DFT results

C7H11MnN2O4P (space group P21)
functional: r²SCAN+rVV10
exfoliation energy: 17.2 meV/Å²
exfoliation energy: 17 meV per atom
interlayer binding energy without relaxation of the isolated layer: 20.9 meV/Å²
single-layer ionization energy (IE): 2.84 eV
electron affinity E_EA of the free-standing monolayer: 1.55 eV